First-principles data

We ran DFT-r2SCAN on RhPtLi4O6 in C2, No. 5 and found that its average Bader volume of Li is 2.9 Å3, its average Bader volume of Pt is 12.1 Å3, its average Bader volume of Rh is 10.7 Å3 and its average Bader volume of O is 12.4 Å3. We ran DFT-r2SCAN on In3Ni2Sr in Cmcm, No. 63 and found that its average Bader volume of Sr is 21.0 Å3, its average Bader volume of Ni is 16.8 Å3 and its average Bader volume of In is 24.1 Å3. When C4H12N2O8SeU in C2/m, No. 12 is calculated with r²SCAN+rVV10, the average Bader volume of N is 6.4 Å3, the average Bader volume of H is 6.0 Å3, the average Bader volume of U is 14.7 Å3, the average Bader volume of C is 9.4 Å3, the average Bader volume of O is 16.5 Å3 and the average Bader volume of Se is 18.5 Å3. We ran DFT-r2SCAN on NiFe in Cm, No. 8 and found that its average Bader volume of Fe is 10.9 Å3 and its average Bader volume of Ni is 11.6 Å3. We ran DFT-r2SCAN on Mg2Sr in Fd-3m, No. 227 and found that its average Bader volume of Sr is 24.7 Å3 and its average Bader volume of Mg is 34.8 Å3. When CeNp3O8 in Cmmm is calculated with r²SCAN+U, the average Bader volume of Ce is 15.0 Å3, the average Bader volume of Np is 15.5 Å3 and the average Bader volume of O is 12.4 Å3. We ran DFT-r2SCAN on Ga5ZnNi6 in Cmmm, No. 65 and found that its average Bader volume of Ni is 12.0 Å3, its average Bader volume of Zn is 11.1 Å3 and its average Bader volume of Ga is 11.8 Å3. When CuCaK2Cl5 in Cmc21, No. 36 is calculated with r²SCAN+rVV10, the average Bader volume of K is 20.1 Å3, the average Bader volume of Ca is 13.0 Å3, the average Bader volume of Cu is 15.4 Å3 and the average Bader volume of Cl is 31.5 Å3.